According to G₀W₀@r2SCAN, SeF6 in R-3 (gap: G0W0) has a theoretical least direct gap by G0W0, before the exciton of 9.66 eV.

According to G₀W₀@r2SCAN, (NO2)SbF6 in Cmmm (gap: G0W0) has a theoretical least direct gap by G0W0, before the exciton of 9.32 eV.